Simulation summary

MgScCu4 in F-43m, -1% uniaxial strain along [111]
functional: GGA-PBEsol
lowest ω_opt(Γ) (< 0 if imaginary): 116.8 cm⁻¹

SrZnSeO₅ in C2/c
functional: HISS
lowest ω_opt(Γ) (< 0 if imaginary): 42.58 cm⁻¹

NbCo₃Al₂ in P4/mmm, at 10 GPa
functional: GGA-PBEsol
lowest ω_opt(Γ) (< 0 if imaginary): 145.9 cm⁻¹

Ru₅GeSi₄ in P4/mmm
functional: SevenNet-l3i5 (machine-learned potential)
lowest ω_opt(Γ) (< 0 if imaginary): 44.37 cm⁻¹

VTiSiC₃ in P3m1, at 6 GPa
functional: PET-OMat-S (machine-learned potential)
lowest ω_opt(Γ) (< 0 if imaginary): 93.56 cm⁻¹

B₃N₂P in I-4m2, at 5 GPa
functional: GGA-PBEsol
lowest ω_opt(Γ) (< 0 if imaginary): 348.9 cm⁻¹
Tr(κL)/3 at room temperature: 232.5 W/m-K
κL perpendicular to c at room temperature: 260.1 W/m-K
mean phonon thermal conductivity κph at room temperature, excluding phonon-isotope scattering: 257.5 W/m-K

W₂GaC in P6₃/mmc
functional: HSE
lowest ω_opt(Γ) (< 0 if imaginary): 60.51 cm⁻¹

MgHg₄STe₄ in I-4m2, at 6 GPa
functional: LDA
lowest ω_opt(Γ) (< 0 if imaginary): -35.30 cm⁻¹

MgZn₅CdSe₇ in Cm
functional: r²SCAN
lowest ω_opt(Γ) (< 0 if imaginary): 34.75 cm⁻¹

Sn₄SiGe₃ in P3m1
functional: r²SCAN
lowest ω_opt(Γ) (< 0 if imaginary): 39.32 cm⁻¹

BaCaF4 in I41/amd, on the lattice of SrCaF4
functional: HSE
lowest ω_opt(Γ) (< 0 if imaginary): 117.3 cm⁻¹

CaMoN₂ in P6₃/mmc
functional: r²SCAN
lowest ω_opt(Γ) (< 0 if imaginary): 117.8 cm⁻¹
Tr(κL)/3 at room temperature: 50.27 W/m-K
κL perpendicular to c at room temperature: 59.92 W/m-K
lattice thermal conductivity κL along c at room temperature: 30.99 W/m-K
mean phonon thermal conductivity κph at room temperature, excluding phonon-isotope scattering: 60.19 W/m-K

InGa₂AlAs₄ in Pmm2, +2.4% biaxial strain in the (100) plane
functional: r²SCAN
lowest ω_opt(Γ) (< 0 if imaginary): 57.83 cm⁻¹

Zr₃S₂SeTe₃ in Cm, at 6 GPa
functional: rVV10
lowest ω_opt(Γ) (< 0 if imaginary): 41.71 cm⁻¹

Pb3CdS2Se2 in R3m, +3.6% shear strain between [11-20] and [1-100]
functional: LDA
lowest ω_opt(Γ) (< 0 if imaginary): 39.87 cm⁻¹

CV₂ in P-3m1, +3% uniaxial strain along [0001]
functional: LDA
lowest ω_opt(Γ) (< 0 if imaginary): 224.7 cm⁻¹

GaB₃Sb₂As₂ in Cm
functional: GGA-PBEsol
lowest ω_opt(Γ) (< 0 if imaginary): 34.15 cm⁻¹

Hf₂ZrCuN in P4/mmm
functional: PET-OMat-S (machine-learned potential)
lowest ω_opt(Γ) (< 0 if imaginary): 86.60 cm⁻¹

Cd₂Hg₂ZnSe₅ in Imm2
functional: GGA-PBEsol
lowest ω_opt(Γ) (< 0 if imaginary): 19.37 cm⁻¹
Tr(κL)/3 at room temperature: 1.263 W/m-K
mean phonon thermal conductivity κph at room temperature, excluding phonon-isotope scattering: 1.272 W/m-K

Ti₂Mo₂Ru in I4/mmm
functional: PET-OMat-S (machine-learned potential)
lowest ω_opt(Γ) (< 0 if imaginary): 121.0 cm⁻¹

Sr2CdP2 in P3m1
functional: GGA-PBEsol
lowest ω_opt(Γ) (< 0 if imaginary): 63.99 cm⁻¹

CuGaSeTe in I2₁2₁2₁
functional: GGA-PBEsol
lowest ω_opt(Γ) (< 0 if imaginary): 56.33 cm⁻¹

wurtzite SiGe in P6₃mc, +3.6% shear strain between [11-20] and [0001]
functional: LDA
lowest ω_opt(Γ) (< 0 if imaginary): 66.75 cm⁻¹

Mg2ScSn in P4/mmm, +1.2% biaxial strain in the (001) plane
functional: r²SCAN
lowest ω_opt(Γ) (< 0 if imaginary): 142.1 cm⁻¹

ZrTiAs in I4/mmm, at 5 GPa
functional: MACE-MPA-0 (machine-learned potential)
lowest ω_opt(Γ) (< 0 if imaginary): 117.4 cm⁻¹

TiNi (nickel titanium) in Pmma, on the lattice of TiPd
functional: SevenNet-l3i5 (machine-learned potential)
lowest ω_opt(Γ) (< 0 if imaginary): 103.0 cm⁻¹

Ga4NAs3 in Pmm2
functional: PET-MAD-S 1.6 (machine-learned potential)
lowest ω_opt(Γ) (< 0 if imaginary): 75.85 cm⁻¹

GaAl₂As₂Bi in Cm
functional: r²SCAN
lowest ω_opt(Γ) (< 0 if imaginary): 57.55 cm⁻¹
Tr(κL)/3 at room temperature: 18.31 W/m-K
mean phonon thermal conductivity κph at room temperature, excluding phonon-isotope scattering: 18.44 W/m-K

LaInGaSn in Pmmm
functional: GGA-PBEsol
lowest ω_opt(Γ) (< 0 if imaginary): 35.41 cm⁻¹

Sr₂TiRuO₆ in I4/m
functional: r²SCAN
lowest ω_opt(Γ) (< 0 if imaginary): 23.10 cm⁻¹

Nb₈Ag in I4/mmm, +0.5% biaxial strain in the (001) plane
functional: PET-OMat-S (machine-learned potential)
lowest ω_opt(Γ) (< 0 if imaginary): 96.79 cm⁻¹

n = 3 Ruddlesden-Popper Ba₄Pb₃O₁₀
functional: MACE-MPA-0 (machine-learned potential)
lowest ω_opt(Γ) (< 0 if imaginary): 39.58 cm⁻¹